sinoite (disilicon dinitride oxide), V_{O}-V_{Si} complex, charge -3, spin 1/2, about C1 symmetry, nucleus: N with 3 Si at 1.72 to 1.75 Å, 1.75 Å from the atom with the most spin
functional: PBEsol on HSE06 geometries
a_iso(¹⁴N): 32.3 MHz
dipolar hyperfine coupling T of ¹⁴N (A∥ = A_iso + 2T): 2.98 MHz
quadrupolar coupling constant CQ for nitrogen-14: -2.15 MHz
spin density integrated over the atom's Voronoi cell: 0.066 electrons

a-HfO2/a-SiO2 stack, O atom (bonded to 2 Si at 1.63 Å with an angle of 130°; 0.1 Å into the amorphous HfO2 from the interface) in a stack
functional: HSE06 ΔSCF
remark: atoms' shifts narrowly missed their lab check; one small model of the interface
O 1s binding energy shift relative to the average inside the amorphous HfO2: 1.44 eV

outward diffusion of N at the ferromagnetic Co(0001) surface, 2.1 N atoms/nm², from its most stable site up to 2.15 Å deep to that on the surface
functional: BEEF-vdW on rescaled rev-vdW-DF2 geometries
energy barrier for the entire pathway, neglecting zero-point vibrational energy: 0.41 eV

pair of neutral Rh and In atoms in vacuum, lowest-energy electronic solution found, vs. two non-interacting atoms
functional: scalar-relativistic PBE0
remark: not checked against measurements
interaction energy at a separation of 0.8 Å: 602.2 eV
interaction energy at a separation of 0.9 Å: 373.5 eV
interaction energy at a separation of 1 Å: 240.5 eV
interaction energy at a separation of 1.1 Å: 156.6 eV
interaction energy at a separation of 1.2 Å: 102.3 eV
interaction energy at a separation of 1.3 Å: 66.36 eV